| formula | symmetry | system | functional | remark | result |
|---|---|---|---|---|---|
| ordered Hf0.5Zr0.5Ga | I-4m2 | - | PBEsol | without LO-TO splitting | highest phonon wavenumber at q = 0 (without LO–TO splitting) 259 1/cm |
| GeHfSe | P4/nmm | (100) surface, slab thickness = 14.7 Å | PBEsol | - | surface energy per unit area 1.38 J/m2 |